Relaxed structures from a DFT study of SiH3N(CH3)2 adsorbed on Si-terminated tetragonal MoSi2(112) precovered with 8.1 CO per nm²

They can include metastable forms and reference structures, such as a clean host or a free molecule. Learned potentials proposed many of the starting structures, and made any amorphous part.

A slab (C10Mo24O10Si60), relaxed in rev-vdW-DF2 with the first 48 atoms held:
104
Lattice="12.8556 0 0 -3.222 9.6417 0 0 0 25" pbc="T T F"
Si 3.178 3.18 6
Si 9.606 3.18 6
Si -0.039 6.394 6
Si 6.389 6.394 6
Si 3.172 9.608 6
Si 9.6 9.608 6
Si 5.609 2.397 6.673
Si 12.036 2.397 6.673
Si 2.392 5.611 6.673
Si 8.82 5.611 6.673
Si -0.825 8.825 6.673
Si 5.603 8.825 6.673
Mo 1.581 1.583 7.321
Mo 8.009 1.583 7.321
Mo 4.793 4.797 7.321
Mo 11.22 4.797 7.321
Mo 1.576 8.011 7.321
Mo 8.004 8.011 7.321
Si 3.982 0.769 7.968
Si 10.41 0.769 7.968
Si 0.765 3.983 7.968
Si 7.193 3.983 7.968
Si 3.977 7.197 7.968
Si 10.404 7.197 7.968
Si 3.196 3.199 8.641
Si 9.624 3.199 8.641
Si -0.02 6.413 8.641
Si 6.407 6.413 8.641
Si 3.191 9.627 8.641
Si 9.619 9.627 8.641
Mo 5.597 2.385 9.289
Mo 12.024 2.385 9.289
Mo 2.38 5.599 9.289
Mo 8.808 5.599 9.289
Mo -0.836 8.813 9.289
Mo 5.591 8.813 9.289
Si 1.57 1.571 9.937
Si 7.997 1.571 9.937
Si 4.781 4.785 9.937
Si 11.209 4.785 9.937
Si 1.564 7.999 9.937
Si 7.992 7.999 9.937
Si 4 0.787 10.609
Si 10.428 0.787 10.609
Si 0.784 4.001 10.609
Si 7.212 4.001 10.609
Si 3.995 7.215 10.609
Si 10.423 7.215 10.609
Mo 9.598 3.149 11.297
Mo 3.202 3.189 11.297
Mo -0.051 6.417 11.298
Mo 6.4 6.406 11.307
Mo 3.183 9.604 11.328
Mo 9.617 9.639 11.291
Si 12.026 2.429 11.837
Si 8.909 5.51 11.826
Si 2.386 5.582 11.839
Si 5.549 8.828 11.912
Si 5.574 2.389 11.954
Si -0.87 8.808 11.991
Si 8.003 8.209 12.432
Si 1.606 1.6 12.626
Si 4.816 4.814 12.625
Si 1.533 8.04 12.634
Si 8.054 1.598 12.691
Si 11.232 4.797 12.75
Mo 0.785 4.019 13.148
Mo 4.012 0.817 13.309
Mo 10.454 0.819 13.346
Mo 7.216 4.008 13.327
Mo 10.337 7.191 13.26
Mo 3.993 7.208 13.408
Si 7.824 6.378 13.815
Si 3.166 9.628 13.845
Si 9.732 3.267 13.86
Si -0.045 6.458 13.869
Si -3.15 9.599 13.917
Si 2.991 3.184 14.08
Si -0.474 2.283 14.402
Si 2.176 5.704 14.384
Si 6.237 8.247 14.37
Si 5.543 2.535 14.553
Si -0.844 8.677 14.758
Si 5.527 5.752 14.944
C 10.225 6.372 15.103
C 3.878 0.678 15.333
C 10.056 0.865 15.315
C 7.702 3.92 15.285
C 3.564 7.758 15.284
C 4.252 3.585 15.353
C 6.649 1.26 15.478
O 4.616 4.748 15.985
C 6.331 7.23 16.081
C 1.818 5.54 16.216
O 10.217 5.944 16.183
C -0.405 2.425 16.262
O 7.909 3.915 16.43
O 3.342 7.944 16.417
O 3.981 0.757 16.498
O 9.929 0.93 16.47
O 7.13 1.032 16.534
O 6.813 7.314 17.165
O 1.493 5.343 17.299
O -0.189 2.697 17.358

A slab (C10Mo24O10Si60), relaxed in rev-vdW-DF2 with the first 48 atoms held:
104
Lattice="12.8556 0 0 -3.222 9.6417 0 0 0 25" pbc="T T F"
Si 3.178 3.18 6
Si 9.606 3.18 6
Si -0.039 6.394 6
Si 6.389 6.394 6
Si 3.172 9.608 6
Si 9.6 9.608 6
Si 5.609 2.397 6.673
Si 12.036 2.397 6.673
Si 2.392 5.611 6.673
Si 8.82 5.611 6.673
Si -0.825 8.825 6.673
Si 5.603 8.825 6.673
Mo 1.581 1.583 7.321
Mo 8.009 1.583 7.321
Mo 4.793 4.797 7.321
Mo 11.22 4.797 7.321
Mo 1.576 8.011 7.321
Mo 8.004 8.011 7.321
Si 3.982 0.769 7.968
Si 10.41 0.769 7.968
Si 0.765 3.983 7.968
Si 7.193 3.983 7.968
Si 3.977 7.197 7.968
Si 10.404 7.197 7.968
Si 3.196 3.199 8.641
Si 9.624 3.199 8.641
Si -0.02 6.413 8.641
Si 6.407 6.413 8.641
Si 3.191 9.627 8.641
Si 9.619 9.627 8.641
Mo 5.597 2.385 9.289
Mo 12.024 2.385 9.289
Mo 2.38 5.599 9.289
Mo 8.808 5.599 9.289
Mo -0.836 8.813 9.289
Mo 5.591 8.813 9.289
Si 1.57 1.571 9.937
Si 7.997 1.571 9.937
Si 4.781 4.785 9.937
Si 11.209 4.785 9.937
Si 1.564 7.999 9.937
Si 7.992 7.999 9.937
Si 4 0.787 10.609
Si 10.428 0.787 10.609
Si 0.784 4.001 10.609
Si 7.212 4.001 10.609
Si 3.995 7.215 10.609
Si 10.423 7.215 10.609
Mo 3.166 3.204 11.325
Mo 9.633 3.157 11.328
Mo -0.027 6.372 11.304
Mo 6.398 6.449 11.291
Mo 3.169 9.593 11.314
Mo 9.633 9.64 11.297
Si 8.881 5.541 11.811
Si -0.777 8.745 11.842
Si 5.556 2.417 11.915
Si 2.399 5.585 11.858
Si 5.558 8.836 11.912
Si 11.988 2.37 11.954
Si 1.532 1.708 12.514
Si 8.044 8.227 12.497
Si 7.983 1.634 12.642
Si 4.821 4.864 12.588
Si 11.222 4.798 12.695
Si 1.566 8.028 12.667
Mo 7.163 4.039 13.13
Mo 3.975 0.757 13.219
Mo 10.421 7.162 13.228
Mo 10.332 0.852 13.396
Mo 0.846 4.005 13.405
Mo 4.02 7.26 13.421
Si 6.387 0.152 13.824
Si 9.411 3.411 13.931
Si 7.928 6.298 13.86
Si -0.146 6.424 13.865
Si -1.885 9.493 13.877
Si 3.192 3 14.05
Si 2.11 6.018 14.431
Si 6.318 8.129 14.4
Si 5.715 2.473 14.481
Si 11.989 2.509 14.54
Si 5.589 5.589 14.888
C 3.785 0.146 15.136
Si 12.136 0.242 15.134
C 9.284 1.052 15.089
C 10.258 7.085 15.241
C 3.765 8.07 15.247
C 1.075 3.568 15.349
C 4.372 3.386 15.405
C 10.758 3.656 15.432
O 4.678 4.599 15.955
O 8.747 1.148 16.121
C 6.33 7.103 16.098
O 0.505 9.411 16.234
C 1.778 6.152 16.283
O 10.194 7.131 16.398
O 3.638 8.327 16.389
O 1.211 3.35 16.494
O 10.62 4.257 16.456
C 11.95 1.058 16.762
O 6.695 7.136 17.226
O 1.567 6.214 17.404
O 11.99 1.403 17.866

A slab (C10Mo24O10Si60), relaxed in rev-vdW-DF2 with the first 48 atoms held:
104
Lattice="12.8556 0 0 -3.222 9.6417 0 0 0 25" pbc="T T F"
Si 3.178 3.18 6
Si 9.606 3.18 6
Si -0.039 6.394 6
Si 6.389 6.394 6
Si 3.172 9.608 6
Si 9.6 9.608 6
Si 5.609 2.397 6.673
Si 12.036 2.397 6.673
Si 2.392 5.611 6.673
Si 8.82 5.611 6.673
Si -0.825 8.825 6.673
Si 5.603 8.825 6.673
Mo 1.581 1.583 7.321
Mo 8.009 1.583 7.321
Mo 4.793 4.797 7.321
Mo 11.22 4.797 7.321
Mo 1.576 8.011 7.321
Mo 8.004 8.011 7.321
Si 3.982 0.769 7.968
Si 10.41 0.769 7.968
Si 0.765 3.983 7.968
Si 7.193 3.983 7.968
Si 3.977 7.197 7.968
Si 10.404 7.197 7.968
Si 3.196 3.199 8.641
Si 9.624 3.199 8.641
Si -0.02 6.413 8.641
Si 6.407 6.413 8.641
Si 3.191 9.627 8.641
Si 9.619 9.627 8.641
Mo 5.597 2.385 9.289
Mo 12.024 2.385 9.289
Mo 2.38 5.599 9.289
Mo 8.808 5.599 9.289
Mo -0.836 8.813 9.289
Mo 5.591 8.813 9.289
Si 1.57 1.571 9.937
Si 7.997 1.571 9.937
Si 4.781 4.785 9.937
Si 11.209 4.785 9.937
Si 1.564 7.999 9.937
Si 7.992 7.999 9.937
Si 4 0.787 10.609
Si 10.428 0.787 10.609
Si 0.784 4.001 10.609
Si 7.212 4.001 10.609
Si 3.995 7.215 10.609
Si 10.423 7.215 10.609
Mo 0.003 0 11.319
Mo 3.191 3.184 11.282
Mo 9.62 3.157 11.333
Mo -0.034 6.406 11.291
Mo 6.396 6.438 11.293
Mo 3.16 9.593 11.298
Si 8.876 5.533 11.812
Si 2.412 5.594 11.846
Si -0.765 8.743 11.829
Si 5.563 2.408 11.908
Si 5.563 8.845 11.911
Si 11.989 2.381 12.036
Si 1.538 1.751 12.493
Si 8.074 8.206 12.523
Si 4.809 4.834 12.589
Si 7.968 1.616 12.705
Si 11.233 4.81 12.659
Si 1.569 8.037 12.681
Mo 0.808 4.067 13.143
Mo 7.15 4.01 13.174
Mo 10.429 7.158 13.227
Mo 3.951 0.779 13.279
Mo 10.359 0.823 13.346
Mo 4.013 7.225 13.392
Si 6.414 0.102 13.802
Si 9.459 3.364 13.901
Si 7.964 6.262 13.879
Si -0.124 6.394 13.868
Si -1.838 9.474 13.854
Si 2.957 3.095 14.106
Si 6.316 8.126 14.341
Si 2.123 5.852 14.377
Si 5.602 2.517 14.538
Si -0.479 2.925 14.848
Si 5.589 5.595 14.88
Si 12.297 0.631 14.954
C 9.43 1.028 15.1
C 3.766 0.158 15.178
C 10.237 7.165 15.232
C 3.713 7.937 15.245
C 4.225 3.511 15.346
C 10.723 3.709 15.466
O 4.575 4.694 15.949
C 6.375 7.101 16.039
O 8.967 1.109 16.172
C 1.799 5.79 16.231
C 6.189 1.893 16.262
O 0.482 9.43 16.28
O 10.151 7.243 16.389
O 3.56 8.172 16.385
O 10.33 4.209 16.481
C 12.137 0.468 16.781
O 6.777 7.168 17.158
O 1.555 5.688 17.345
O 6.366 1.702 17.375
O 12.137 0.331 17.923

A slab (C12H9Mo24NO10Si61), relaxed in rev-vdW-DF2 with the first 48 atoms held:
117
Lattice="12.8556 0 0 -3.222 9.6417 0 0 0 27.5" pbc="T T F"
Si 3.178 3.18 6
Si 9.606 3.18 6
Si -0.039 6.394 6
Si 6.389 6.394 6
Si 3.172 9.608 6
Si 9.6 9.608 6
Si 5.609 2.397 6.673
Si 12.036 2.397 6.673
Si 2.392 5.611 6.673
Si 8.82 5.611 6.673
Si -0.825 8.825 6.673
Si 5.603 8.825 6.673
Mo 1.581 1.583 7.321
Mo 8.009 1.583 7.321
Mo 4.793 4.797 7.321
Mo 11.22 4.797 7.321
Mo 1.576 8.011 7.321
Mo 8.004 8.011 7.321
Si 3.982 0.769 7.968
Si 10.41 0.769 7.968
Si 0.765 3.983 7.968
Si 7.193 3.983 7.968
Si 3.977 7.197 7.968
Si 10.404 7.197 7.968
Si 3.196 3.199 8.641
Si 9.624 3.199 8.641
Si -0.02 6.413 8.641
Si 6.407 6.413 8.641
Si 3.191 9.627 8.641
Si 9.619 9.627 8.641
Mo 5.597 2.385 9.289
Mo 12.024 2.385 9.289
Mo 2.38 5.599 9.289
Mo 8.808 5.599 9.289
Mo -0.836 8.813 9.289
Mo 5.591 8.813 9.289
Si 1.57 1.571 9.937
Si 7.997 1.571 9.937
Si 4.781 4.785 9.937
Si 11.209 4.785 9.937
Si 1.564 7.999 9.937
Si 7.992 7.999 9.937
Si 4 0.787 10.609
Si 10.428 0.787 10.609
Si 0.784 4.001 10.609
Si 7.212 4.001 10.609
Si 3.995 7.215 10.609
Si 10.423 7.215 10.609
Mo -0.057 6.379 11.228
Mo 12.848 0.001 11.302
Mo 3.204 3.198 11.277
Mo 9.594 3.173 11.338
Mo 6.425 6.412 11.312
Mo 3.166 9.609 11.327
Si 8.893 5.552 11.809
Si -0.76 8.708 11.831
Si 5.542 2.388 11.91
Si 2.388 5.635 11.886
Si 5.559 8.821 11.92
Si 11.995 2.386 12.059
Si 1.535 1.771 12.469
Si 8.074 8.227 12.518
Si -1.586 4.838 12.615
Si 4.822 4.855 12.561
Si 7.975 1.592 12.652
Si 1.443 7.908 12.894
Mo 3.879 0.754 13.248
Mo 0.85 4.107 13.179
Mo 10.409 7.165 13.226
Mo 10.335 0.811 13.318
Mo 7.195 3.987 13.351
Mo 4.045 7.25 13.399
Si 6.357 0.099 13.837
Si 9.652 3.283 13.848
Si -1.917 9.492 13.826
Si 7.961 6.317 13.868
Si 2.98 3.056 14.121
Si -0.219 6.326 14.108
Si 5.481 2.386 14.434
Si 6.311 8.126 14.365
Si 2.129 5.895 14.471
Si 12.316 0.925 14.889
Si 5.492 5.627 14.876
C 9.435 0.983 15.098
C 3.653 0.251 15.183
Si -0.26 3.227 15.173
C 10.233 7.208 15.225
C 7.504 3.726 15.322
C 3.687 7.859 15.287
C 4.272 3.39 15.404
C 10.765 3.808 15.475
C 0.751 6.363 15.838
O 4.619 4.611 15.948
C 6.347 7.07 16.052
O 8.965 1.054 16.166
O 0.326 9.622 16.31
O 10.32 4.365 16.443
O 10.154 7.29 16.384
O 3.53 8.082 16.426
O 7.607 3.629 16.476
C 12.087 0.325 16.633
H 0.28 3.662 16.727
O 0.619 6.662 16.987
O 6.746 7.092 17.175
O 11.955 0.006 17.729
H 3.633 2.672 17.821
H 3.546 5.205 18.064
Si 0.465 3.716 18.376
H 2.373 1.713 18.646
H -0.085 2.383 18.717
C 2.971 2.634 18.703
N 2.105 3.812 18.763
H -0.328 4.895 18.773
C 2.832 5.077 18.893
H 2.137 5.925 18.893
H 3.596 2.587 19.61
H 3.398 5.076 19.84

A slab (C12H9Mo24NO10Si61), relaxed in rev-vdW-DF2 with the first 48 atoms held:
117
Lattice="12.8556 0 0 -3.222 9.6417 0 0 0 27.5" pbc="T T F"
Si 3.178 3.18 6
Si 9.606 3.18 6
Si -0.039 6.394 6
Si 6.389 6.394 6
Si 3.172 9.608 6
Si 9.6 9.608 6
Si 5.609 2.397 6.673
Si 12.036 2.397 6.673
Si 2.392 5.611 6.673
Si 8.82 5.611 6.673
Si -0.825 8.825 6.673
Si 5.603 8.825 6.673
Mo 1.581 1.583 7.321
Mo 8.009 1.583 7.321
Mo 4.793 4.797 7.321
Mo 11.22 4.797 7.321
Mo 1.576 8.011 7.321
Mo 8.004 8.011 7.321
Si 3.982 0.769 7.968
Si 10.41 0.769 7.968
Si 0.765 3.983 7.968
Si 7.193 3.983 7.968
Si 3.977 7.197 7.968
Si 10.404 7.197 7.968
Si 3.196 3.199 8.641
Si 9.624 3.199 8.641
Si -0.02 6.413 8.641
Si 6.407 6.413 8.641
Si 3.191 9.627 8.641
Si 9.619 9.627 8.641
Mo 5.597 2.385 9.289
Mo 12.024 2.385 9.289
Mo 2.38 5.599 9.289
Mo 8.808 5.599 9.289
Mo -0.836 8.813 9.289
Mo 5.591 8.813 9.289
Si 1.57 1.571 9.937
Si 7.997 1.571 9.937
Si 4.781 4.785 9.937
Si 11.209 4.785 9.937
Si 1.564 7.999 9.937
Si 7.992 7.999 9.937
Si 4 0.787 10.609
Si 10.428 0.787 10.609
Si 0.784 4.001 10.609
Si 7.212 4.001 10.609
Si 3.995 7.215 10.609
Si 10.423 7.215 10.609
Mo -0.057 6.38 11.228
Mo 12.848 0.001 11.301
Mo 3.204 3.198 11.277
Mo 9.594 3.173 11.338
Mo 6.425 6.412 11.312
Mo 3.166 9.609 11.327
Si 8.893 5.552 11.809
Si -0.76 8.709 11.831
Si 5.542 2.388 11.91
Si 2.388 5.635 11.886
Si 5.559 8.821 11.92
Si 11.995 2.386 12.059
Si 1.535 1.772 12.469
Si 8.074 8.227 12.518
Si -1.586 4.839 12.616
Si 4.823 4.855 12.561
Si 7.976 1.593 12.652
Si 1.443 7.908 12.894
Mo 3.879 0.755 13.249
Mo 0.85 4.107 13.179
Mo 10.409 7.166 13.226
Mo 10.335 0.811 13.318
Mo 7.196 3.988 13.351
Mo 4.045 7.25 13.398
Si 6.357 0.099 13.837
Si 9.655 3.283 13.849
Si -1.917 9.493 13.826
Si 7.961 6.318 13.868
Si 2.981 3.057 14.121
Si -0.219 6.328 14.106
Si 5.482 2.387 14.434
Si 6.311 8.127 14.365
Si 2.129 5.896 14.471
Si 12.317 0.926 14.889
Si 5.493 5.628 14.875
C 9.435 0.983 15.097
C 3.654 0.251 15.184
Si -0.256 3.228 15.175
C 10.232 7.211 15.225
C 7.506 3.726 15.321
C 3.687 7.86 15.287
C 4.274 3.392 15.403
C 10.768 3.809 15.479
C 0.748 6.359 15.837
O 4.62 4.612 15.947
C 6.346 7.072 16.052
O 8.964 1.054 16.166
O 0.327 9.623 16.311
O 10.322 4.367 16.445
O 10.152 7.294 16.383
O 3.53 8.082 16.425
O 7.609 3.63 16.476
C 12.084 0.329 16.633
H 0.296 3.652 16.729
O 0.613 6.653 16.988
O 6.745 7.094 17.175
O 11.949 0.012 17.729
H 3.699 2.721 17.825
H 3.564 5.259 18.055
Si 0.509 3.71 18.376
H 2.456 1.746 18.657
H -0.009 2.366 18.722
C 3.036 2.678 18.706
N 2.148 3.841 18.754
H -0.307 4.873 18.78
C 2.851 5.12 18.883
H 2.14 5.955 18.878
H 3.659 2.652 19.616
H 3.414 5.132 19.831

A slab (C12H9Mo24NO10Si61), relaxed in rev-vdW-DF2 with the first 48 atoms held:
117
Lattice="12.8556 0 0 -3.222 9.6417 0 0 0 27.5" pbc="T T F"
Si 3.178 3.18 6
Si 9.606 3.18 6
Si -0.039 6.394 6
Si 6.389 6.394 6
Si 3.172 9.608 6
Si 9.6 9.608 6
Si 5.609 2.397 6.673
Si 12.036 2.397 6.673
Si 2.392 5.611 6.673
Si 8.82 5.611 6.673
Si -0.825 8.825 6.673
Si 5.603 8.825 6.673
Mo 1.581 1.583 7.321
Mo 8.009 1.583 7.321
Mo 4.793 4.797 7.321
Mo 11.22 4.797 7.321
Mo 1.576 8.011 7.321
Mo 8.004 8.011 7.321
Si 3.982 0.769 7.968
Si 10.41 0.769 7.968
Si 0.765 3.983 7.968
Si 7.193 3.983 7.968
Si 3.977 7.197 7.968
Si 10.404 7.197 7.968
Si 3.196 3.199 8.641
Si 9.624 3.199 8.641
Si -0.02 6.413 8.641
Si 6.407 6.413 8.641
Si 3.191 9.627 8.641
Si 9.619 9.627 8.641
Mo 5.597 2.385 9.289
Mo 12.024 2.385 9.289
Mo 2.38 5.599 9.289
Mo 8.808 5.599 9.289
Mo -0.836 8.813 9.289
Mo 5.591 8.813 9.289
Si 1.57 1.571 9.937
Si 7.997 1.571 9.937
Si 4.781 4.785 9.937
Si 11.209 4.785 9.937
Si 1.564 7.999 9.937
Si 7.992 7.999 9.937
Si 4 0.787 10.609
Si 10.428 0.787 10.609
Si 0.784 4.001 10.609
Si 7.212 4.001 10.609
Si 3.995 7.215 10.609
Si 10.423 7.215 10.609
Mo 3.212 3.195 11.286
Mo 9.584 3.171 11.342
Mo -0.039 6.398 11.276
Mo 6.417 6.414 11.31
Mo 3.151 9.592 11.333
Mo 9.631 9.639 11.298
Si 8.883 5.556 11.813
Si -0.767 8.739 11.837
Si 5.58 2.364 11.91
Si 2.384 5.648 11.872
Si 5.556 8.827 11.922
Si 11.987 2.374 12.056
Si 1.524 1.758 12.499
Si 8.081 8.221 12.526
Si -1.601 4.833 12.64
Si 4.832 4.832 12.557
Si 7.965 1.572 12.714
Si 1.542 7.998 12.756
Mo 0.837 4.1 13.154
Mo 10.426 7.167 13.234
Mo 3.919 0.773 13.289
Mo 10.336 0.799 13.33
Mo 7.178 3.989 13.354
Mo 4.034 7.214 13.402
Si 3.099 3.184 13.823
Si 9.646 3.258 13.847
Si 6.365 0.158 13.881
Si 7.975 6.311 13.889
Si -0.103 6.408 13.935
Si -1.893 9.495 13.859
Si 6.302 8.085 14.354
Si 5.328 2.633 14.546
Si 2.368 5.644 14.468
Si 12.313 0.904 14.909
Si 5.483 5.542 14.916
C 9.475 0.933 15.133
C 3.71 0.197 15.21
Si -0.279 3.21 15.155
C 10.317 7.188 15.242
C 7.602 3.668 15.288
C 3.696 7.965 15.25
C 10.753 3.788 15.427
C 1.052 6.362 15.678
C 4.795 3.928 15.952
C 6.352 7.054 16.057
O 9.024 0.995 16.209
O 0.393 9.553 16.334
O 7.744 3.557 16.438
O 10.353 4.365 16.413
O 10.274 7.265 16.402
O 3.548 8.164 16.398
C 12.171 0.362 16.673
H 0.104 3.764 16.725
O 0.738 6.53 16.815
O 4.216 3.869 17.005
O 6.764 7.115 17.173
O 12.174 0.054 17.783
Si -0.301 3.965 18.334
H 11.703 2.768 18.525
H -0.911 5.296 18.495
H 2.699 2.463 18.647
H 2.89 5.011 18.86
H 1.145 1.709 19.127
N 1.156 3.824 19.188
C 1.836 2.538 19.331
H 1.434 5.911 19.365
C 1.996 4.98 19.503
H 2.206 2.425 20.364
H 2.325 4.917 20.554

A slab (C12H9Mo24NO10Si61), relaxed in rev-vdW-DF2 with the first 48 atoms held:
117
Lattice="12.8556 0 0 -3.222 9.6417 0 0 0 27.5" pbc="T T F"
Si 3.178 3.18 6
Si 9.606 3.18 6
Si -0.039 6.394 6
Si 6.389 6.394 6
Si 3.172 9.608 6
Si 9.6 9.608 6
Si 5.609 2.397 6.673
Si 12.036 2.397 6.673
Si 2.392 5.611 6.673
Si 8.82 5.611 6.673
Si -0.825 8.825 6.673
Si 5.603 8.825 6.673
Mo 1.581 1.583 7.321
Mo 8.009 1.583 7.321
Mo 4.793 4.797 7.321
Mo 11.22 4.797 7.321
Mo 1.576 8.011 7.321
Mo 8.004 8.011 7.321
Si 3.982 0.769 7.968
Si 10.41 0.769 7.968
Si 0.765 3.983 7.968
Si 7.193 3.983 7.968
Si 3.977 7.197 7.968
Si 10.404 7.197 7.968
Si 3.196 3.199 8.641
Si 9.624 3.199 8.641
Si -0.02 6.413 8.641
Si 6.407 6.413 8.641
Si 3.191 9.627 8.641
Si 9.619 9.627 8.641
Mo 5.597 2.385 9.289
Mo 12.024 2.385 9.289
Mo 2.38 5.599 9.289
Mo 8.808 5.599 9.289
Mo -0.836 8.813 9.289
Mo 5.591 8.813 9.289
Si 1.57 1.571 9.937
Si 7.997 1.571 9.937
Si 4.781 4.785 9.937
Si 11.209 4.785 9.937
Si 1.564 7.999 9.937
Si 7.992 7.999 9.937
Si 4 0.787 10.609
Si 10.428 0.787 10.609
Si 0.784 4.001 10.609
Si 7.212 4.001 10.609
Si 3.995 7.215 10.609
Si 10.423 7.215 10.609
Mo 3.221 3.203 11.34
Mo 9.614 3.156 11.291
Mo -0.038 6.43 11.29
Mo 6.407 6.434 11.331
Mo 3.163 9.594 11.312
Mo 9.63 9.633 11.318
Si 5.585 2.411 11.85
Si 8.874 5.529 11.855
Si -0.796 8.756 11.853
Si 5.565 8.826 11.873
Si 11.98 2.4 12.009
Si 2.402 5.623 11.964
Si 1.523 1.777 12.508
Si 8.01 1.605 12.596
Si 8.079 8.158 12.565
Si 11.236 4.81 12.667
Si 4.818 4.881 12.712
Si 1.526 8.037 12.669
Mo 7.202 3.941 13.128
Mo 0.753 4.091 13.076
Mo 10.413 7.167 13.239
Mo 3.962 0.79 13.294
Mo 10.33 0.842 13.282
Mo 3.985 7.27 13.458
Si 6.427 0.003 13.794
Si 9.58 3.388 13.897
Si 7.745 6.233 13.935
Si -0.133 6.384 13.916
Si -1.931 9.492 13.864
Si 3.353 3.11 14.013
Si 6.232 8.385 14.259
Si 5.922 2.249 14.399
C 5.122 3.985 14.472
Si 2.072 5.811 14.477
Si 12.276 0.923 14.869
C 2.041 4.019 14.994
C 9.464 1.167 15.05
C 3.716 0.223 15.203
Si -0.109 3.175 15.161
Si 5.583 6.201 15.229
C 10.112 7.174 15.231
C 3.451 7.754 15.329
C 10.906 3.811 15.55
O 5.122 4.669 15.721
O 8.986 1.281 16.117
O 1.275 3.516 16.104
C 6.295 7.704 16.173
C 6.141 2.066 16.277
O 0.391 9.547 16.319
O 9.963 7.282 16.38
O 3.156 8.035 16.43
O 10.435 4.36 16.496
C 12.254 0.542 16.693
H -0.294 6.517 16.827
O 6.811 8.097 17.176
O 6.33 1.954 17.396
O 12.385 0.444 17.83
H 0.31 5.156 17.822
C 0.124 6.238 17.825
H 1.097 6.756 17.912
H -1.37 8.54 18.259
N -0.742 6.61 18.918
H 9.585 5.589 19.029
C -0.877 8.043 19.116
H 0.117 8.508 19.241
H -1.357 4.143 19.45
Si 10.959 5.522 19.621
H -1.47 8.252 20.018
H 10.834 5.877 21.066

A slab (C12H9Mo24NO10Si61), relaxed in rev-vdW-DF2 with the first 48 atoms held:
117
Lattice="12.8556 0 0 -3.222 9.6417 0 0 0 27.5" pbc="T T F"
Si 3.178 3.18 6
Si 9.606 3.18 6
Si -0.039 6.394 6
Si 6.389 6.394 6
Si 3.172 9.608 6
Si 9.6 9.608 6
Si 5.609 2.397 6.673
Si 12.036 2.397 6.673
Si 2.392 5.611 6.673
Si 8.82 5.611 6.673
Si -0.825 8.825 6.673
Si 5.603 8.825 6.673
Mo 1.581 1.583 7.321
Mo 8.009 1.583 7.321
Mo 4.793 4.797 7.321
Mo 11.22 4.797 7.321
Mo 1.576 8.011 7.321
Mo 8.004 8.011 7.321
Si 3.982 0.769 7.968
Si 10.41 0.769 7.968
Si 0.765 3.983 7.968
Si 7.193 3.983 7.968
Si 3.977 7.197 7.968
Si 10.404 7.197 7.968
Si 3.196 3.199 8.641
Si 9.624 3.199 8.641
Si -0.02 6.413 8.641
Si 6.407 6.413 8.641
Si 3.191 9.627 8.641
Si 9.619 9.627 8.641
Mo 5.597 2.385 9.289
Mo 12.024 2.385 9.289
Mo 2.38 5.599 9.289
Mo 8.808 5.599 9.289
Mo -0.836 8.813 9.289
Mo 5.591 8.813 9.289
Si 1.57 1.571 9.937
Si 7.997 1.571 9.937
Si 4.781 4.785 9.937
Si 11.209 4.785 9.937
Si 1.564 7.999 9.937
Si 7.992 7.999 9.937
Si 4 0.787 10.609
Si 10.428 0.787 10.609
Si 0.784 4.001 10.609
Si 7.212 4.001 10.609
Si 3.995 7.215 10.609
Si 10.423 7.215 10.609
Mo 0.003 0.001 11.302
Mo 3.225 3.194 11.328
Mo 9.58 3.163 11.319
Mo -0.038 6.424 11.283
Mo 6.414 6.416 11.312
Mo 3.16 9.596 11.332
Si 8.901 5.541 11.811
Si -0.779 8.757 11.838
Si 5.588 2.374 11.921
Si 5.554 8.815 11.926
Si 11.979 2.372 12.024
Si 2.399 5.623 11.955
Si 1.521 1.776 12.513
Si 8.076 8.223 12.506
Si -1.609 4.842 12.647
Si 4.841 4.805 12.636
Si 7.997 1.586 12.681
Si 1.558 8.039 12.678
Mo 0.745 4.086 13.081
Mo 10.421 7.178 13.223
Mo 3.911 0.772 13.276
Mo 10.332 0.787 13.318
Mo 7.262 3.982 13.324
Mo 4.009 7.208 13.431
Si 6.387 0.13 13.873
Si 3.276 3.126 13.941
Si 9.816 3.256 13.859
Si 7.952 6.316 13.852
Si -0.126 6.395 13.906
Si -1.895 9.497 13.863
Si 6.29 8.068 14.357
Si 2.076 5.836 14.49
Si 5.57 2.518 14.586
Si 12.287 0.857 14.895
Si 5.561 5.464 14.914
C 2.024 4.04 14.987
C 9.439 0.92 15.107
C 3.766 0.067 15.155
Si -0.046 3.094 15.169
C 7.821 3.764 15.243
C 10.147 7.23 15.214
C 3.667 7.802 15.326
C 11.037 3.83 15.545
C 5.015 3.837 15.993
O 1.304 3.507 16.111
C 6.381 7.039 16.066
O 8.962 0.986 16.171
O 0.495 9.315 16.248
O 8.019 3.732 16.392
O 10.643 4.542 16.411
O 9.991 7.365 16.359
O 3.513 8.026 16.462
C 12.149 0.453 16.707
H -0.169 6.537 16.824
O 4.479 3.768 17.056
O 6.804 7.1 17.173
O 12.138 0.29 17.843
H 0.455 5.198 17.836
C 0.234 6.274 17.834
H 1.186 6.826 17.945
H -1.325 8.544 18.258
N -0.674 6.617 18.901
H 9.666 5.578 18.962
C -0.841 8.044 19.119
H 0.14 8.527 19.273
H -1.266 4.129 19.354
Si -1.824 5.496 19.567
H -1.458 8.225 20.011
H 10.898 5.804 21.022
